{"compound": "Bi₂Te₂Se", "system": "2D form, +2.4% biaxial strain in its plane", "method": "r2SCAN+D3(BJ)", "electron affinity χ [eV]": 4.84}
{"compound": "MgPbO₂", "system": "2D form, +3% biaxial strain in its plane", "method": "RPBE", "electron affinity χ [eV]": 2.09}